Computed values

tetragonal Ti₂CO₂ (I-4m2), two-dimensional crystal, 2 ML by PBE+D3(BJ) -> mean electron mass 0.48 m_e
TaNbSe8 (P422) by LDA -> density of states within about 0.2 eV of the Fermi level 0.264 states/eV per atom